Q: What does DFT (PBE) give for InGa$_2$Al$_2$As$_5$ (space group Cm)?
A: The electron band mass is 0.04 m_0.